Calculated properties

## Co2Al5 (P63/mmc), (10-10) surface, no spin
DFT-r2SCAN results
surface energy: 1.76 J/m²

## Pd₃AuGa₄(31̄2̄1) slab (R3, no. 146)
DFT-r2SCAN results
surface energy: 1.08 J/m²

## Cs₂RuO₄(102) slab (Pnma, no. 62)
r2SCAN+rVV10 results
surface energy: 0.32 J/m²

## V3Te (Pm-3n), (210) surface
DFT-r2SCAN results
surface energy: 2.01 J/m²

## Ca5Au3 (I4/mcm), (001) surface
DFT-r2SCAN results
surface energy: 0.58 J/m²

## Mg4HgCd11Te16 (I-42m), (213) surface
DFT-r2SCAN results
surface energy: 0.42 J/m²

## Nb3Te (Pm-3n), (310) surface
DFT-r2SCAN results
surface energy: 1.93 J/m²

## MgTiGa₂(111) slab (P4/mmm, no. 123)
DFT-r2SCAN results
surface energy: 1.13 J/m²

## CaYF5 (C2/c), (111) surface
DFT-r2SCAN results
surface energy: 0.55 J/m²

## Hf₃FeN(130) slab (Cmcm, no. 63)
DFT-r2SCAN results
surface energy: 1.96 J/m²

## ordered In₀.₇₅Ga₀.₂₅P(110) slab (I4̄2m, no. 121)
r2SCAN+rVV10 results
surface energy: 0.88 J/m²

## GaSiSe(0001) slab (R3̄m, no. 166)
r2SCAN+D4 results
surface energy: 0.12 J/m²

## Ba₂CuScO₄(210) slab (P4/mmm, no. 123)
r2SCAN+U+rVV10 results
surface energy: 1.17 J/m²

## CuBe₂GaS₄(101) slab (I4̄, no. 82)
DFT-r2SCAN results
surface energy: 0.92 J/m²

## Mg₇NiIn₈F₄₀(111̄) slab (P1̄, no. 2)
DFT-r2SCAN results
surface energy: 0.73 J/m²

## La12Ag3InGe4S28 (P3), (01-12) surface
DFT-r2SCAN results
remark: perhaps lowered by a distortion
surface energy: 0.59 J/m²

## Cr₄Al₁₃Si₄(331) slab (F4̄3m, no. 216)
DFT-r2SCAN results
surface energy: 1.54 J/m²

## ZnGa₂GeN₄(120) slab (Pmn2₁, no. 31)
r2SCAN+rVV10 results
surface energy: 2.08 J/m²

## Cu₁₇Ag₂₃(010) slab (P1, no. 1)
RPBE results
surface energy: 0.73 J/m²

## Ti3VO8 (C222), (111) surface
r2SCAN+U+rVV10 results
surface energy: 0.88 J/m²

## Zr₃O(112̄3) slab (R32, no. 155)
DFT (LDA) results
surface energy: 2.07 J/m²

## PtAg₆(101̄7) slab (R3̄m, no. 166)
DFT-r2SCAN results
surface energy: 1.03 J/m²

## Rh₂Pt₅(311̄) slab (C2/m, no. 12)
DFT-r2SCAN results
surface energy: 1.80 J/m²

## ordered Sn₀.₁₂₅Ge₀.₈₇₅O₂(110) slab (Pmmm, no. 47)
DFT-r2SCAN results
surface energy: 1.16 J/m²